Simulation summary

Cd3HgS2Te2 (space group P3m1) / DFT-PBEsol / E<sub>f</sub> -0.39 eV per atom
Hg<sub>3</sub>BeTe<sub>3</sub>S (space group R3m, No. 160) / optB88-vdW / E<sub>f</sub> -0.19 eV per atom
PtLa<sub>2</sub>O<sub>2</sub> (space group I4/mmm, No. 139) / AM05 / E<sub>f</sub> -2.45 eV per atom
AgCu<sub>2</sub>Ir<sub>3</sub>Sc<sub>6</sub> (space group Immm, No. 71) / r2SCAN-L / E<sub>f</sub> -0.71 eV per atom
ordered Hf<sub>0.5</sub>Zr<sub>0.5</sub>Ag<sub>5</sub> (space group I4/mmm, No. 139) / DFT (r2SCAN) / E<sub>f</sub> 0.02 eV per atom
BiAuSr<sub>2</sub> (space group Fm-3m, No. 225) / PET-OMat-S (machine-learned potential) / E<sub>f</sub> -0.85 eV per atom
BiZr<sub>2</sub>Ti<sub>2</sub>Sb (space group Cmcm, No. 63) / DFT (LDA) (remark: doubtful: it includes the strain energy of another functional's geometry) / E<sub>f</sub> -0.37 eV per atom
MnVSe<sub>2</sub> (space group P-4m2, No. 115) / rVV10 / E<sub>f</sub> -0.45 eV per atom
Zr5Ru (space group Cmmm) / r2SCAN+SOC / E<sub>f</sub> -0.21 eV per atom
Nb<sub>2</sub>PdS<sub>4</sub>Se<sub>2</sub> (space group C2/m, No. 12) / DFT (LDA) (remark: doubtful: it includes the strain energy of another functional's geometry) / E<sub>f</sub> -0.91 eV per atom
GaAg<sub>3</sub>Ba<sub>2</sub> (space group Pmm2, No. 25) / BEEF-vdW / E<sub>f</sub> -0.35 eV per atom
MoNb6In (space group Pm-3) / hybrid DFT (HSE06) (remark: doubtful: it includes the strain energy of another functional's geometry) / E<sub>f</sub> -0.06 eV per atom
Ag<sub>2</sub>LiSbS<sub>4</sub> (space group I-4, No. 82) / DFT (r2SCAN) / E<sub>f</sub> -0.47 eV per atom
HgZnCu<sub>4</sub>Cd<sub>2</sub>Ba<sub>2</sub> (space group C222, No. 21) / hybrid DFT (HSE06) / E<sub>f</sub> -0.12 eV per atom
BiYS<sub>2</sub>Se (space group P2/m, No. 10) / PET-OMAD-S+D3(BJ) (machine-learned potential) / E<sub>f</sub> -1.24 eV per atom
NaLiTiTeO6 (space group R3) / DFT-PBEsol / E<sub>f</sub> -2.03 eV per atom